Calculated properties

| formula | symmetry | theory | Ni3Cu–Co3Cu mixing energy (R-3m endmembers as reference) [meV/atom] |
|---|---|---|---|
| Co2NiCu | C2/m | EAM (force field) | 0.887 |